Simulation summary

At the PBEsol+DMFT level, HfNb$_{6}$P$_{4}$ (space group P$\bar{6}$m2) shows a maximum PM-phase persistent d-shell moment of 0.128 μB, a largest unscreened (instantaneous) d-shell local moment of 1.725 μB and an effective mass enhancement of 1.093. At the PBEsol+DMFT level, SrCoCuZn (space group R3m) shows a maximum PM-phase persistent d-shell moment of 0.594 μB, a largest unscreened (instantaneous) d-shell local moment of 1.415 μB and an effective mass enhancement of 1.770. According to PBEsol+DMFT, Hf$_{6}$TiMnPd$_{4}$ (space group I4mm) (remark: not the ground state) has a maximum PM-phase persistent d-shell moment of 2.952 μB and a largest unscreened (instantaneous) d-shell local moment of 3.281 μB. According to PBEsol+DMFT, Ru$_{5}$InAl$_{4}$ (space group P4/mmm) (in the Fe$_{5}$InAl$_{4}$ lattice) has a maximum PM-phase persistent d-shell moment of 0.143 μB, a largest unscreened (instantaneous) d-shell local moment of 1.413 μB and an effective mass enhancement of 1.192.